Co at the Σ3 symmetric tilt boundary with (112) boundary plane and [1-10] tilt axis in fcc Ir, on the most open Ir site of the GB, 1 solute/0.72 nm²
functional: DFT (r2SCAN)
remark: this method missed its lab check
segregation energy from a substitutional site in bulk Ir (negative if bound): 0.14 eV

Mn at the coincidence-site interface joining Ir(111) to TiN(001), interfacial solute density of one atom per 1.02 nm², 16:11 surface cells in coincidence at 4.3°, TiN side strained by 3.6% and 0.3%
functional: DFT (PBEsol)
remark: not checked against measurements; an idealized interface, with no sites tried inside the TiN
segregation energy from a substitutional site in bulk Ir (negative if bound) (most stable site): 0.07 eV

copper at the coincidence-lattice interface of iridium (111) with the nitrogen-terminated (0001) face of WC-type TaN, interfacial solute density of one atom per 1.02 nm², 16:13 surface cells in coincidence at 13.9°, TaN side strained by 2.7% and 2.7%
functional: RPBE
remark: not checked against measurements; an idealized interface, with no sites tried inside the TaN
segregation energy from a substitutional site in bulk Ir (negative if bound) (most stable site): -0.69 eV

Cu at the Ir(111)/α-Al2O3(0001) coincidence interface with Al-terminated α-Al2O3, interfacial solute density of one atom per 0.77 nm², 3:1 surface cells in coincidence at 30°, Al2O3 side strained by -1.1% and -1.1%
functional: RPBE
remark: not checked against measurements; an idealized interface, with no sites tried inside the Al2O3; the cell's two interfaces act on each other across the thin layer
segregation energy from a substitutional site in bulk Ir (negative if bound) (most stable site): -0.37 eV